First-principles data

Q: What does GGA-PBEsol give for CoCu2Mo (space group P4mm)?
A: The bulk modulus is 207 GPa.